Computed values

Within r²SCAN, CdZn3S2Se2 in R3m is found to have a harmonic average of the effective mass of holes over crystal directions of 0.428 m0. Within PBEsol+D3, Na2HOBr in P21/m is found to have an electron band mass of 0.34 m0.